Computed values

- Si: silicon with 2 Sb added and 1 Si removed, in charge state +1, structure 0e260f: PBEsol E − E_start -0.11 eV